Calculated properties

Compound  Space group  Method  Shear modulus [GPa]  Modulus of elasticity in tension [GPa]
LiTiV2F15  No. 4  r²SCAN+U+rVV10  16  39
TlSe2  No. 140  r²SCAN+rVV10  8  22
Zr11Ge5O32  P-4  DFT (PBEsol)  69  187
CsLiB2C14  Pmm2  DFT (r2SCAN)  74  183
Hf4Ti2TlPbB10  Pmn21  DFT (r2SCAN)  137  325
LiGdSi2N4  No. 82  DFT (r2SCAN)  80  203
Ta6Nb5V3B8C8  No. 8  DFT (r2SCAN)  223  539
Sr2Sc2O5  No. 46  DFT (r2SCAN)  58  150